First-principles data

r2SCAN gives ordered Sr0.5Ca0.5N2 (space group C2) a DOS within ~0.2 eV of E_F of 0.434 states/eV per atom.

r2SCAN+D3(BJ)-ATM predicts that SrLiO2 (space group P4/mmm) (same cell size and shape as SrAgO2) has a DOS within ~0.2 eV of E_F of 1.215 states/eV per atom, an avg. Fermi velocity v_F of 1.797 10⁵ m/s, an intraband plasma frequency ω_p (isotropic average) of 3.158 eV, an in-plane Drude plasma frequency of 3.778 eV, a directionally averaged resistivity–mean free path product of 10.95 10⁻¹⁶ Ω m² and an in-plane ρλ product of 7.881 10⁻¹⁶ Ω m².

PBEsol gives Mg2ScCu3 (space group P4/mmm) (same cell size and shape as Mg2ScPd3) a DOS within ~0.2 eV of E_F of 0.417 states/eV per atom.

mBEEF gives SrPtCu (space group P-6m2) a DOS within ~0.2 eV of E_F of 0.346 states/eV per atom and an avg. Fermi velocity v_F of 7.184 10⁵ m/s.

MS-B86bl gives TaPd2Pt (space group P4/mmm) a DOS within ~0.2 eV of E_F of 1.375 states/eV per atom and an avg. Fermi velocity v_F of 2.290 10⁵ m/s.

HSE06 gives HfRe (space group Pm-3m) (on the lattice of TiRe) a DOS within ~0.2 eV of E_F of 0.482 states/eV per atom and an avg. Fermi velocity v_F of 9.877 10⁵ m/s.

PBEsol predicts that TiNbMoZn (space group P4mm) (-1% uniaxial strain along [001]) has a DOS within ~0.2 eV of E_F of 0.823 states/eV per atom, an avg. Fermi velocity v_F of 2.924 10⁵ m/s, a strain energy E_s of 0.710 meV per atom and a uniaxial stress (tension positive) of -1.708 GPa.

LDA gives Ta3B4 (space group Immm) a DOS within ~0.2 eV of E_F of 0.269 states/eV per atom.

optB88-vdW predicts that ZrN (space group R3m) has a DOS within ~0.2 eV of E_F of 0.134 states/eV per atom.

r2SCAN gives Mn5Si (space group R32) a DOS within ~0.2 eV of E_F of 0.469 states/eV per atom, a spin polarization near E_F of 1.42 % and a maximum atom-resolved spin moment of 3.585 Bohr magnetons.

r2SCAN+SOC predicts that CaCuPtSi2 (space group I-4m2) (+1.2% (001) biaxial strain) has a DOS within ~0.2 eV of E_F of 0.411 states/eV per atom, a strain energy E_s of 2.453 meV per atom and a direction-averaged in-plane stress σ_ip (positive for tension) of 1.961 GPa.

HSE06 predicts that BaCa (space group Fd-3m) (remark: doubtful) has a DOS within ~0.2 eV of E_F of 1.047 states/eV per atom and an avg. Fermi velocity v_F of 2.258 10⁵ m/s.

LDA predicts that NbNiCuAl (space group F-43m) has a DOS within ~0.2 eV of E_F of 0.571 states/eV per atom, an avg. Fermi velocity v_F of 3.889 10⁵ m/s, a Voigt–Reuss–Hill shear modulus of 57.27 GPa, an E_VRH of 156.7 GPa, an elastic constant C11 of 235.3 GPa and an elastic constant C12 of 179.0 GPa.

rVV10 predicts that Pd2PtSn (space group P4/mmm) (-3% (001) biaxial strain) (remark: doubtful: the average over energy may be far from the value at the Fermi level itself, and can even change the other way) has a DOS within ~0.2 eV of E_F of 0.292 states/eV per atom.

r2SCAN predicts that NbCuSe2 (space group P6_3mc) has a DOS within ~0.2 eV of E_F of 0.052 states/eV per atom.

WC gives CrB-type MnB a DOS within ~0.2 eV of E_F of 0.556 states/eV per atom, an avg. Fermi velocity v_F of 2.811 10⁵ m/s, a spin polarization near E_F of 14.47 % and a maximum atom-resolved spin moment of 1.779 Bohr magnetons.

r2SCAN predicts that ordered NbNiGe0.5Si0.5 (space group P4mm) has a DOS within ~0.2 eV of E_F of 0.794 states/eV per atom, an intraband plasma frequency ω_p (isotropic average) of 3.898 eV, an in-plane Drude plasma frequency of 3.142 eV, a c-axis Drude plasma frequency of 5.082 eV, a directionally averaged resistivity–mean free path product of 11.18 10⁻¹⁶ Ω m² and an in-plane ρλ product of 16.21 10⁻¹⁶ Ω m².

WC predicts that Nb2Ge (space group P-62m) has a DOS within ~0.2 eV of E_F of 0.960 states/eV per atom.

r2SCAN+rVV10 predicts that VMoS4 (space group Amm2) has a DOS within ~0.2 eV of E_F of 0.457 states/eV per atom.

WC gives C49 ZrSi2 (ε = +3% along [100], all other strain components zero) a DOS within ~0.2 eV of E_F of 0.290 states/eV per atom.

PBEsol predicts that PdNi2Ga (space group P4/mmm) has a DOS within ~0.2 eV of E_F of 0.906 states/eV per atom, an avg. Fermi velocity v_F of 2.549 10⁵ m/s, a spin polarization near E_F of -42.15 %, a Voigt–Reuss–Hill shear modulus of 75.79 GPa, an E_VRH of 201.6 GPa and an elastic constant C11 of 255.9 GPa.

TM predicts that A15 Ta3Au (biaxially strained by +1% in the (001) plane, cell otherwise fixed) has a DOS within ~0.2 eV of E_F of 1.479 states/eV per atom, a strain energy E_s of 5.459 meV per atom and a direction-averaged in-plane stress σ_ip (positive for tension) of 5.093 GPa.

In experiments on unstrained Co (P63/mmc), the ordered moment is 1.72 μB (for Co, 0 K, neutron diffraction). AM05 gives hcp Co (space group P6_3/mmc) (shear strain of +4.5% between the [1-100] and [0001] directions) a DOS within ~0.2 eV of E_F of 0.840 states/eV per atom, an avg. Fermi velocity v_F of 3.495 10⁵ m/s, a spin polarization near E_F of -63.38 %, a maximum atom-resolved spin moment of 1.681 Bohr magnetons, a strain energy E_s of 7.552 meV per atom and a σ_shear of 5.052 GPa.

revTPSS predicts that Fe2GaGe (space group Fm-3m) has a DOS within ~0.2 eV of E_F of 0.873 states/eV per atom and an avg. Fermi velocity v_F of 3.031 10⁵ m/s.